Calculated properties

La3Ta2N6 [I4/mmm] by r²SCAN → D_calc 8.57 g/cm^3, E_compound − E_competing phases -150 meV/atom, atomization energy per atom 6.77 eV/atom, density of states at the Fermi level 0.16 per eV per atom
Hg3S2F2 [I2_13, No. 199], (100) surface by r²SCAN+rVV10 → specific surface energy 0.60 J/m²
Ni5O8 [R-3m, No. 166], (0001) surface by r²SCAN+U → ionization potential (IP) 5.08 eV
PtBa2H6 [Cmce, No. 64] by an optimally tuned hybrid (PBE-based, with a spin-orbit correction) → calculated smallest vertical gap minus fundamental gap at the optimally tuned hybrid level 0.01 eV
inverse perovskite AuRb3O, (100) surface by r²SCAN → specific surface energy 0.20 J/m²
GeI2Cl2 [C2/c] by r²SCAN+rVV10 → bulk modulus B 7 GPa
Al3Ir2Sr [P6/mmm, No. 191] by r²SCAN → bulk modulus B 118 GPa
L12 Pd3Fe by r²SCAN+DMFT at 600 K with a fixed double counting, paramagnetic → Eg (DMFT, paramagnetic) 0.0 eV, largest instantaneous local magnetic moment along one axis from DMFT 3.16 μ_B, largest long-lived local moment along one axis in paramagnetic DMFT 3.04 μ_B [expt.: band gap 0 eV (a metal, no gap)]
Si3As4 [P-43m] by HSE06, with r²SCAN's spin-orbit correction → calculated band gap Eg in the photovoltaic cell 0.88 eV
Ge5Si11 [P1, No. 1] by HSE → calculated direct band gap 1.41 eV
C2N2SeS2 [Pnma, No. 62] by HSE → calculated VBM–CBM gap 3.15 eV
Rb2NaCO3F [C2, No. 5] by r²SCAN → total magnetic moment per atom 0.00 μB/atom
C4N4S3 [Pbcn, No. 60] by r²SCAN+rVV10 → E_f 0.55 eV/atom
LiHgPS4 [I-4] by r²SCAN → shear modulus G 11 GPa, elastic modulus 29 GPa
FeMoSi [Pnma, No. 62], (210) surface by r²SCAN → E_vac − EF 4.77 eV
scheelite-type BiLiF4 by HSE → calculated direct band gap 6.53 eV, calculated band gap with SOC 5.41 eV